DFT results

| compound | symmetry | theory | remark | hole mass (harmonic mean over directions) [m_e] |
|---|---|---|---|---|
| ordered Mg0.5Zn0.5In2O4 | No. 160 | r²SCAN | doubtful | 1.533 |
| InGa2Al3P6 | P3m1 | optB88-vdW | - | 0.359 |